First-principles data

We ran r²SCAN+U on trigonal F₆KMnSc [P3̄1c] and found that its electrons per atom (filled shells, K 3p) is 6.0, its band centre from the valence band top (filled shells, K 3p) is -11.48 eV, its electrons per atom (filled shells, Mn 3d) is 5.1, its band centre from the valence band top (filled shells, Mn 3d) is -1.57 eV, its electrons per atom (filled shells, Sc 3d) is 1.0 and its band centre from the valence band top (filled shells, Sc 3d) is -4.64 eV. When Hf2CoCuGe2 [P3m1] is calculated with DFT-r2SCAN, the electrons per atom (filled shells, Hf 5d) is 3.2, the band centre from the Fermi level (filled shells, Hf 5d) is -3.25 eV, the electrons per atom (filled shells, Co 3d) is 8.0, the band centre from the Fermi level (filled shells, Co 3d) is -2.15 eV, the electrons per atom (filled shells, Cu 3d) is 9.7 and the band centre from the Fermi level (filled shells, Cu 3d) is -4.41 eV.